We ran DFT (r2SCAN) on TiRhPt (P63/mmc) and found that its Ti 3d orbital occupancy per atom is 2.7, its normalized first moment of the occupied Ti 3d projected density of states about EF is -2.81 eV, its Rh 4d orbital occupancy per atom is 8.4, its normalized first moment of the occupied Rh 4d projected density of states about EF is -2.96 eV, its Pt 5d orbital occupancy per atom is 8.9 and its normalized first moment of the occupied Pt 5d projected density of states about EF is -3.94 eV.

When BaMg9Au3 (C2/m) is calculated with DFT (r2SCAN), the Ba 5p orbital occupancy per atom is 6.0, the normalized first moment of the occupied Ba 5p projected density of states about EF is -13.65 eV, the Au 5d orbital occupancy per atom is 9.8 and the normalized first moment of the occupied Au 5d projected density of states about EF is -4.96 eV.

We ran DFT (r2SCAN) on hexagonal Sc3RhAl3Sn2 (P-62m) and found that its Sn 5s orbital occupancy per atom is 1.3, its normalized first moment of the occupied Sn 5s projected density of states about EF is -8.38 eV, its Sn 5p orbital occupancy per atom is 3.2 and its normalized first moment of the occupied Sn 5p projected density of states about EF is -3.21 eV.

When hexagonal PtZn2In (P63/mmc) is calculated with DFT (r2SCAN), the Pt 5d orbital occupancy per atom is 9.2, the normalized first moment of the occupied Pt 5d projected density of states about EF is -3.73 eV, the Zn 3d orbital occupancy per atom is 10, the normalized first moment of the occupied Zn 3d projected density of states about EF is -7.55 eV, the In 5s orbital occupancy per atom is 1.4 and the normalized first moment of the occupied In 5s projected density of states about EF is -6.25 eV.

When monoclinic Sc2CuSi2 (C2/m) is calculated with DFT (r2SCAN), the Sc 3d orbital occupancy per atom is 2.0, the normalized first moment of the occupied Sc 3d projected density of states about EF is -2.00 eV, the Cu 3d orbital occupancy per atom is 9.7, the normalized first moment of the occupied Cu 3d projected density of states about EF is -4.03 eV, the Si 3p orbital occupancy per atom is 3.3 and the normalized first moment of the occupied Si 3p projected density of states about EF is -3.30 eV.

We ran DFT (r2SCAN) on hexagonal CuH (P63mc) and found that its Cu 3d orbital occupancy per atom is 9.8, its normalized first moment of the occupied Cu 3d projected density of states about the VBM is -3.25 eV, its H 1s orbital occupancy per atom is 1.4 and its normalized first moment of the occupied H 1s projected density of states about the VBM is -7.03 eV.

When rhombohedral PdPt3Ga4 (R3) is calculated with DFT (r2SCAN), the Pd 4d orbital occupancy per atom is 9.3, the normalized first moment of the occupied Pd 4d projected density of states about EF is -3.49 eV, the Pt 5d orbital occupancy per atom is 9.0, the normalized first moment of the occupied Pt 5d projected density of states about EF is -3.76 eV, the Ga 4s orbital occupancy per atom is 1.1 and the normalized first moment of the occupied Ga 4s projected density of states about EF is -7.30 eV.

When trigonal Y2Ni12P7 (P-3) is calculated with DFT (r2SCAN), the Y 4d orbital occupancy per atom is 2.5, the normalized first moment of the occupied Y 4d projected density of states about EF is -3.60 eV, the Ni 3d orbital occupancy per atom is 8.8, the normalized first moment of the occupied Ni 3d projected density of states about EF is -2.46 eV, the P 3p orbital occupancy per atom is 3.8 and the normalized first moment of the occupied P 3p projected density of states about EF is -5.35 eV.